Calculated properties

a-In–Ga–Zn–O with cation ratio In:Ga:Zn = 3:2:1, In atom (bonded to 5 O; 3.53 Å from the defect) at an O vacancy (charge +2; the missing O was bonded to 4 In; nearest metals In at 2.4 Å, In at 2.4 Å, In at 2.6 Å, In at 2.7 Å and Ga at 3.3 Å) | HSE06 on r2SCAN geometries (remark: such values missed their lab check, which had only other elements; a learned potential made the glass; includes a lasting rearrangement of the glass) | ¹¹⁵In C_Q -160 MHz
zero-bias junction of FE ZrO2(001) (Pca2_1) with Ti-terminated TiN(111) on both sides, 8 cation planes thick, rock-salt TiN strained to fit the film, abrupt single-domain model, polarization counted from cubic fluorite, with 1/2 F added for each outermost cation at its top interface, polarized away from the top interface | spin-polarized r2SCAN+rVV10 on geometries relaxed without spin (remark: the same calculation in HSE06 missed its lab check; a band edge is near the Fermi level in r2SCAN+rVV10, so carriers may spill into the film; electrons in the film probably pin an interface's barrier) | Schottky barrier for electrons ΦBn (P away from the contact) 0.75 eV | electron barrier height for polarization directed toward the interface 0.25 eV | Schottky barrier for holes ΦBp (P away from the contact) 3.68 eV | p-type SBH (polarization into the interface) 4.19 eV
β-gallium sesquioxide, Nb-for-Ga substitution (Nb_{Ga}), Ga(oct) site, q = +1, 1 unpaired electron, phonon scattering by free carriers omitted, 1×10^20 cm^-3 defects, orientation-averaged | HSE06 (partly with r2SCAN force constants) + T-matrix and Boltzmann transport (remark: the same calculation in r2SCAN missed its lab check on dopants that give free carriers; the defect's scattering is probably a little low; leaves out scattering by the defect's spin or reorientation; probably a little high, from the phonon mesh) | lattice thermal conductivity reduction at 300 K 7.1 % | increase in thermal resistivity at 300 K 4.7 m K/kW
tungsten hemicarbide (W2C) (P-31m), Be diffusion by exchange with a vacancy, substitutional on the W site, paired with V_W | RPBE on r2SCAN geometries (remark: the same calculation in r2SCAN missed its lab check) | activation energy for diffusion with a frozen-in vacancy concentration 2.33 eV
wurtzite gallium mononitride, complex of a Fe-for-Ga substitution and a Li-for-Ga substitution (Fe_{Ga}–Li_{Ga}), charge -2, spin 5/2, about Cs symmetry, nucleus: Ga with 4 N at 1.93 to 1.96 Å, 3.18 Å from the atom with the most spin, mean of 2 alike | PBEsol on HSE06 geometries (remark: the isotropic part lacks core polarization) | gallium-69 contact hyperfine constant 10.3 MHz | b(⁶⁹Ga) (axial hf term, A∥ = a + 2b) 0.94 MHz
4H-carborundum, Ir-for-Si substitution (Ir_{Si}), 4H polytype, charge -1, spin 1, on the hexagonal site of Si, about Cs symmetry, nucleus: Si with 4 C at 1.85 to 1.90 Å, 3.11 Å from the atom with the most spin, mean of 2 alike | HSE06 (remark: the ground state is unsure; the isotropic part lacks core polarization) | ²⁹Si A-tensor principal component of least magnitude -13.1 MHz | ²⁹Si A-tensor principal component of second-largest magnitude -13.6 MHz | ²⁹Si HF tensor principal value Aii (largest in magnitude) -15.4 MHz
MoP (P-6m2), Si migration by the vacancy mechanism, on Mo's site, paired with a vacancy of Mo | RPBE on r2SCAN geometries (remark: the same calculation in r2SCAN missed its lab check; a structure wasn't relaxed in its final electronic state) | activation energy for diffusion with a frozen-in vacancy concentration 2.83 eV
monoclinic hafnium(IV) oxide, complex of a Ti-for-Hf substitution and interstitial H (Ti_{Hf}–H_{i}), M_tot = 0 μ_B at q = +1, M_tot = 1 μ_B at q = 0, metastable state at q = +1 | DD-r2SCAN (remark: such values missed their lab check) | vertical emission energy for radiative capture of an electron by the defect in charge state +1 1.88 eV | vertical photoionisation energy for electron release from charge state 0 4.04 eV
amorphous Ga-Zn-O with Ga:Zn = 1:5, Zn atom (bonded to 4 O; 3.50 Å from the defect) at an O vacancy holding two H (charge +2; as one H on metal and a hydroxyl; the missing O was bonded to 4 Zn; nearest metals Zn at 1.9 Å, Zn at 2.0 Å, Zn at 2.4 Å, Zn at 2.7 Å and Zn at 3.5 Å) | r²SCAN (remark: not checked against measurements; a learned potential made the glass; without the cell's charged background, about 0.2 eV higher per unit of positive charge; with the core hole its sign may differ) | Zn 1s binding energy shift without final-state effects, relative to the Zn average in the defect-free film -0.07 eV | change in the atom's initial-state Zn 1s binding energy on introducing the defect 0.10 eV
amorphous In-Zn oxide (In:Zn = 1:1), O atom (bonded to 1 In and 2 Zn at 1.89 to 2.06 Å), defect-free, quenched sample 5 | HSE06 on r2SCAN geometries (remark: such values missed their lab check; a learned potential made the glass) | ¹⁷O C_Q -3.41 MHz
elemental silicon-I, complex of substitutional Bi and substitutional Te (Bi_{Si}–Te_{Si}), μ_tot(q = +3) = 0 μB, μ_tot(q = +2) = 1 μB | HSE06 (remark: one charge is never the lowest (negative U); the pair isn't bound at some charges) | offset ΔQ of the potential energy curve minima for charge states +3 and +2 3.67 amu^½ Å | maximum atomic displacement between charge states +3 and +2 0.26 Å
RuF5* + AlCl2* -> RuF4* + AlCl2F* on Al/Ru-terminated RuAl (110) | rev-vdW-DF2 (remark: this method puts whole depositions too far uphill) | reaction energy relative to isolated adsorbed species, without coadsorbate interactions -1.70 eV